the gas-phase ion-pair formation e⁻ + AlCl2(NMe2) → AlCl2⁻ + NMe2⁺ + e⁻ was studied in B2GP-PLYP-D3(BJ)//ωB97X-D3(BJ) (remark: not checked against measurements; a ground state's spin is unsure; the ion is taken intact, though it has a lower isomer), where its thermodynamic energy threshold E_thr at 0 K equals 10.58 eV.
Within r2SCAN, a Ga atom (bonded to 4 O; 3.57 Å from the defect) at an O vacancy (charge +2; the missing O was bonded to 1 In, 1 Ga and 1 Zn; nearest metals In at 2.2 Å, Zn at 2.7 Å, Ga at 2.8 Å, Zn at 3.0 Å and Zn at 3.2 Å) in InGaZnO4 in a low-density amorphous state at 5.24 g/cm³ (remark: not checked against measurements; a learned potential made the glass; without the cell's charged background, about 0.2 eV higher per unit of positive charge; with the core hole its sign may differ) is found to have a Ga 1s BE shift (initial state only) vs. mean Ga BE of the defect-free film of 0.05 eV and a Ga 1s binding energy shift without final-state effects, relative to the same atom in the absence of the defect of 0.21 eV.